Computed values

r²SCAN+rVV10 gives the reaction Ge-S + HF → Ge-F + H-S of one molecule with one Ge-S bond in non-crystalline GeS2 (at one typical 2.23 Å bond of the attacked GeS4 unit, leaving S shared by 2 Ge with a bond angle of 109°, molecule adjacent prior to reaction) (remark: a learned potential made the glass) a Ge(attacked)–S(leaving) distance of 2.25 angstrom, a r(Ge_attacked–F_molecule) of 4.49 angstrom, a r(F_mol···H_transferred) of 0.95 angstrom and a distance d(S–H) between the leaving and transferred atoms of 2.16 angstrom.